Experimentally, MnTe2 (Pa-3) has a formation enthalpy of -125.6 kJ/mol. Calculations on MnTe2 [R-3m, #166] with TM (remark: doubtful: it includes the strain energy of another functional's geometry) yield an enthalpy of formation of -0.28 eV atom⁻¹.